DFT results

a shorted capacitor of wurtzite Al0.67Sc0.33N (0001) between Ti-ended TiN(111) electrodes, 8 cation planes thick, ordered alloy with zigzag chains of the rarer cation, rock-salt TiN strained to fit the film, single domain, with Ga in place of all the outermost cations at its top interface, polarized toward the top interface, planes counted from the interface that the polarization points away from by r2SCAN+rVV10 (remark: not checked against measurements; the electrode is strained by up to 5.6%; an interface reacted) => mean cation Bader charge q_Bader in cation plane 1 2.15 e, mean cation Bader charge q_Bader in cation plane 2 2.24 e, mean cation Bader charge q_Bader in cation plane 3 2.24 e, mean cation Bader charge q_Bader in cation plane 4 2.24 e, mean cation Bader charge q_Bader in cation plane 5 2.24 e, mean cation Bader charge q_Bader in cation plane 6 2.24 e